Simulation summary

Compound & Space group & Case & Theory & Remark & Result \\
\hline
amorphous In-Ga-Zn-O (In:Ga:Zn = 1:4:1) & - & Ga atom (bonded to 5 O; to 4 O without the defect; 2.28 Å from the defect) at interstitial H (charge +1; as a hydroxyl; nearest metals Ga at 2.3 Å, In at 2.5 Å, In at 2.5 Å, Ga at 2.6 Å and Ga at 2.8 Å) & LAK on r²SCAN geometries & such values missed their lab check; a learned potential made the glass & C_Q (e²qQ/h) of ⁷¹Ga -28.6 MHz \\
GaP & P63mc & wurtzite structure, in tension along [0001], other stresses relaxed & r2SCAN meta-GGA & - & lowest normal-mode frequency of a small supercell at tensile strain ε = 12.5% (centre-of-mass translations omitted, negative for an unstable mode) 2.03 THz \\
Ru interface diffusion at the Rh(111) ∥ α-Al2O3(0001) CSL interface (Al-terminated) & - & 3:1 coincidence cell, rotation angle 30°, Al2O3 strained by -2.2% and -2.2% & RPBE & the same calculation in r2SCAN missed its lab check; an idealized interface; the cell's two interfaces act on each other across the thin layer & energy penalty for substitutional occupancy by Ru relative to its most stable state there 0.00 eV \\
β-yttrium(III) fluoride & - & Ar at an interstitial site & HSE06 hybrid DFT & the carriers may be the host's own; a lower state may be missing; a charge may not be stable; the host's gap may be too narrow; this method missed its lab check & trap level Et − Ev (0/2−) 9.05 eV; trap depth Ec − Et (0/2−) 1.18 eV; trap level Et − Ev (2−/4−) 9.75 eV; trap depth Ec − Et (2−/4−) 0.47 eV \\
hexagonal MoP (molybdenum monophosphide) & P-6m2, No. 187 & substitutional vanadium on the Mo site & optB86b-vdW on r²SCAN geometries & not checked against measurements & solution energy of V relative to bulk V and bulk Mo -0.35 eV \\
Al-doped ferroelectric orthorhombic ZrO2 (Pca2_1, 12.5% of cation sites) with charge-compensating vacancies on 3.12% of the O sites and the dopants successively filling adjacent cation planes perpendicular to the a axis & - & homogeneous switching via polar/spacer layer exchange, stress-free Zr28Al4O62 cell & r²SCAN+rVV10 & not checked against measurements; the polar phase is strongly distorted & ΔEsw (switching barrier) 45.1 meV per formula unit; E_reversed − E_initial (dopants fixed in place) 41.2 meV per formula unit; c-axis spontaneous polarization, half the polarization change on switching 35.3 μC/cm² \\
hydroxylated α-Al2O3(0001), with 15.3 bridging OH per nm² & - & Si atom (in a molecule with no bond to the surface; bonded to N and 3 C) of intact adsorbed SiMe3(NEt2), coverage 0.73 per nm² & PBEsol ΔSCF on r²SCAN+rVV10 geometries & not checked against measurements & core-level Si 2p3/2 binding-energy shift (relative to Si bonded to N and 3 C in gaseous SiMe3(NEt2)) -0.63 eV \\
interstitial C at the coincidence interface of Al-terminated θ-CuAl2(001) with TiN(001) & - & one solute atom per 0.72 nm², matched at 1:4 surface cells, rotated by 0°, TiN strained by 0.3% and 0.3% & r2SCAN meta-GGA & this method missed its lab check; an idealized interface, with no sites tried inside the TiN & Rice-Wang change in cleavage work per impurity atom (negative when embrittling), impurity left on the TiN side of the cleaved interface 1.12 eV; change in Griffith work of interfacial separation due to the solute, per unit area, solute on the TiN free surface after cleavage 0.25 J/m² \\
La,Gd-codoped polar orthorhombic (Pca2_1) Hf0.5Zr0.5O2 with La on 6.25% and Gd on 6.25% of the cation sites and compensating vacancies on 3.12% of the O sites & - & fully relaxed (zero stress), one Hf14Zr14La2Gd2O62 SQS realization, single ferroelectric domain, Voigt axes 1 ∥ long lattice vector and 3 ∥ P counted from fluorite & DFT-LDA & not checked against measurements & stiffness coefficient C44 73 GPa; stiffness coefficient C55 70 GPa; stiffness coefficient C66 97 GPa \\
rearranged form of bare β-Si3N4(0001) & - & one impact of a neutral 15 eV Ar atom, incident along the normal, aimed at a point 0.1 Å from the middle of the widest gap between the top atoms, on a line that passes 0.24 Å from N 1.7 Å below the top and 1.54 Å from Si 1.9 Å below the top, slab at 0 K, at the moment of the greatest force on the projectile & r2SCAN meta-GGA & not checked against measurements; one trajectory, not a mean & potential energy relative to the slab at rest and the projectile at infinity 6.28 eV \\
hexagonal AlN (aluminium nitride) & P6_3mc, No. 186 & yttrium on the aluminum site at the undissociated basal-plane screw dislocation, Burgers vector 1/3⟨11-20⟩, line along ⟨11-20⟩, core structure: shuffle set, in the middle of a six-membered ring, one defect per 12.4 Å of line & HSE06 on r²SCAN geometries & the same calculation in r2SCAN missed its lab check in Si & binding energy to the dislocation in charge state 0 (positive = attractive) 2.05 eV \\
amorphous In-Ga oxide (In:Ga = 1:2) & - & H atom (neighbours Ga at 1.70 Å (which has 4 O), Ga at 1.90 Å (4 O), In at 2.38 Å (4 O); nearest O at 2.43 and 2.48 Å) at an O vacancy holding one H (charge +1; as H on metal; the missing O was bonded to 1 In and 3 Ga; nearest metals Ga at 1.9 Å, Ga at 1.9 Å, Ga at 2.2 Å, In at 2.3 Å and Ga at 3.4 Å) & HSE06 on r²SCAN geometries & such values missed their lab check, which had only other elements; a learned potential made the glass & ²H quadrupole coupling constant C_Q 0.069 MHz; asymmetry ηQ of the quadrupole coupling tensor 0.17 \\
single indium atom on the (100) face of rhodium & - & - & r²SCAN+rVV10 & the program warned about an electronic state & shortest interatomic distance to Rh at the equilibrium adsorption site (lowest in energy) 2.70 Å; elevation above the unadsorbed surface's outermost atom at the energetically lowest site 1.91 Å; Bader charge in the most favourable adsorption site 0.48 e; Hirshfeld spin moment (absolute value) of the adsorbed atom at its global-minimum adsorption site 0.00 μ_B \\
low-density a-InGaZnO4 (ρ = 4.75 g/cm³) & - & O atom (bonded to 1 In and 2 Zn; 3.52 Å from the defect) at an O vacancy holding two H (charge 0; as two H on metals; the missing O was bonded to 2 In, 1 Ga and 1 Zn; nearest metals In at 2.0 Å, Ga at 2.3 Å, Zn at 2.6 Å, In at 2.6 Å and Zn at 3.5 Å) & r2SCAN meta-GGA & such values missed their lab check; a learned potential made the glass; includes a lasting rearrangement of the glass & C_Q(¹⁷O) 6.07 MHz; asymmetry ηQ of the quadrupole coupling tensor 0.28 \\
gaseous CuCl(OH) & - & name: chloro(hydroxo)copper & G0W0@ωB97X-D3(BJ)//ωB97X-D3(BJ) & not checked against measurements & vertical ionization energy from occupied level 1 (counted from the HOMO, degenerate levels as one) 11.1 eV; vertical ionization energy from occupied level 2 (counted from the HOMO, degenerate levels as one) 11.2 eV; vertical ionization energy from occupied level 3 (counted from the HOMO, degenerate levels as one) 11.3 eV; vertical ionization energy from occupied level 4 (counted from the HOMO, degenerate levels as one) 11.4 eV; vertical ionization energy from occupied level 5 (counted from the HOMO, degenerate levels as one) 11.8 eV; vertical ionization energy from occupied level 6 (counted from the HOMO, degenerate levels as one) 12.1 eV \\
Ag & Fm-3m & Mg migration by the vacancy mechanism, path: the lowest for long-range travel, on Ag's site, paired with a vacancy of Ag & r2SCAN meta-GGA & - & barrier height for migration 0.59 eV \\
reaction Mo((CH3)3CN)2(CH3NCH2)(N(CH3)2)* → Mo((CH3)3CN)2(N(CH3)2)* + CH3NCH2* on Mo/Si-terminated tetragonal MoSi2(110) & - & - & rev-vdW-DF2 & this method missed its lab check; the barrier may be too low, as DFT didn't follow the whole path & transition-state energy relative to the adsorbed reactant 0.41 eV \\
reaction Ru(acac)2(CO)2* + O* → Ru(acac)(CO)2* + CH3C(O)2CHC(CH3)O* on Ru(0001) precovered with 5.0 O per nm² & - & 1.59 nm² cell, acac: acetylacetonate & harmonic transition-state theory on optB88-vdW//rev-vdW-DF2 & the same calculation in rev-vdW-DF2 missed its lab check on clean surfaces' barriers; a lower path, on which other bonds change too, may exist; only an estimate, as no saddle converged; may be too fast, as any rise to the separated fragments isn't counted & lg(kf/s⁻¹) at 200 °C, site-normalised, unit coverages 0.8; lg(kf/s⁻¹) at 300 °C, site-normalised, unit coverages 3.1; lg(kf/s⁻¹) at 400 °C, site-normalised, unit coverages 4.7 \\
Sc substituting for Al at the metastable form of the coincidence interface of Al3Sc(111) with N-terminated wurtzite AlN(000-1) & - & one antisite atom per 1.16 nm², matched at 4:13 surface cells, rotated by 13.9°, AlN strained by 3.2% and 3.2% & RPBE & the same calculation in r2SCAN missed its lab check; an idealized interface, with no sites tried inside the AlN; the clean interface may be only metastable; the fracture surfaces are metastable; the conductor would break within itself first; includes a transfer of charge that parted faces wouldn't have & negative of the Rice–Wang embrittling potency for an antisite atom on the AlN fracture surface -4.16 eV \\
polar orthorhombic (Pca21) ZrO2 with Zn on 6.25% of the cation sites and W on 6.25% of the cation sites & - & stress-free, one quasi-random Zr28Zn2W2O64 cell, uniform polarization reversal with the polar and spacer layers swapping roles & r²SCAN+rVV10 & this method missed its lab check; another path to the same state is lower; real films switch at far lower fields & intrinsic switching field from the maximum slope of the energy path, forward 11.7 MV/cm; backward intrinsic coercive field (maximum-slope estimate from the switching path) 9.0 MV/cm \\
adatom of Ti on free-standing puckered monolayer SnSe & - & - & HSE06 hybrid DFT & the same atoms are lower as another defect; an unsure charge correction; such values missed their lab check & trap level Et − Ev (2+/+) 0.70 eV; trap depth Ec − Et (2+/+) 0.90 eV; Fermi-level position of the +2/+1 charge-state transition, with the vacuum level as zero -4.08 eV \\
an N vacancy near the interface of pseudomorphic Al0.25Ga0.75N on GaN(0001) & - & 6.2 Å into the GaN from interface 2, the N face, (000-1), of GaN against Al0.25Ga0.75N, total charge +2, reaction: H in the N vacancy → the vacancy + H on a nearby anion & r²SCAN + transition-state theory with a kT/h prefactor & one path at one site in one model; not checked against measurements & log10(kf/s⁻¹) with zero-point energy correction at 125 °C -16.3; log10(kf/s⁻¹) with zero-point energy correction at 400 °C -4.1 \\
CCHCHCC adsorbed on O-precovered Ir(211) with 3.7 O atoms per nm² & - & in-plane cell area 1.09 nm² & rev-vdW-DF2 & this method missed its lab check on clean surfaces & ΔE_form (ref. CH4(g) and H2(g)) 6.06 eV; ΔE_ads relative to the clean surface (positive = weaker adsorption) 1.03 eV \\
CdI2-type hafnium(IV) sulfide & - & Pd at an interstitial site & r²SCAN+rVV10 with HSE06 band edges & a lower state may be missing; less sure for a partly filled d or f shell; a charge may not be stable & trap level Et − Ev (2+/+) 0.68 eV; trap depth Ec − Et (2+/+) 1.18 eV; trap level Et − Ev (+/0) 0.74 eV; trap depth Ec − Et (+/0) 1.11 eV \\